At the ωB97M-V//ωB97X-D3(BJ) level, the gas-phase dissociative ionization e⁻ + BCl2(NEt2) → BCl(NEt2) + Cl⁺ + 2 e⁻ (remark: not checked against measurements) shows a thermochemical threshold energy at 0 K of 18.27 eV.
According to ωB97M-V//ωB97X-D3(BJ), the gas-phase dissociative electron attachment e⁻ + WF5(NHtBu) → WF4(NHtBu) + F⁻ (remark: not checked against measurements) has a thermochemical threshold energy at 0 K of 0.92 eV.
At the r²SCAN-D4//ωB97X-D3(BJ) level, the gas-phase ion-pair formation e⁻ + RuCp(SiH3)(CO)2 → Ru(SiH3)(CO)2⁺ (rearranged) + Cp⁻ + e⁻ (remark: not checked against measurements) shows a thermochemical threshold energy at 0 K of 9.95 eV.
At the PBE0-D3(BJ)//ωB97X-D3(BJ) level, dissociative ionization of gas-phase TeOBr₂ by electron impact to give TeBr₂⁺ + O + 2e⁻ (remark: not checked against measurements) shows a thermochemical threshold energy at 0 K of 11.95 eV.
At the ωB97M-V//ωB97X-D3(BJ) level, the gas-phase dissociative ionization e⁻ + MgCl(NHMe) → MgCl⁺ + NHMe + 2 e⁻ (remark: not checked against measurements) shows a thermochemical threshold energy at 0 K of 10.80 eV.
According to B2GP-PLYP-D3(BJ)//ωB97X-D3(BJ), the gas-phase dissociative electron attachment e⁻ + GaH(NMe2)2 → Ga(NMe2)2 + H⁻ (remark: not checked against measurements) has a thermochemical threshold energy at 0 K of 2.92 eV.
At the PBE0-D3(BJ)//ωB97X-D3(BJ) level, the gas-phase dissociative electron attachment e⁻ + TiEtCl2 → TiEtCl + Cl⁻ (remark: not checked against measurements) shows a thermochemical threshold energy at 0 K of 1.28 eV.
At the r²SCAN-D4//ωB97X-D3(BJ) level, the gas-phase dissociative ionization e⁻ + HfCl4(OMe2) → HfCl4 + Me2O⁺ + 2 e⁻ (remark: not checked against measurements) shows a thermochemical threshold energy at 0 K of 10.17 eV.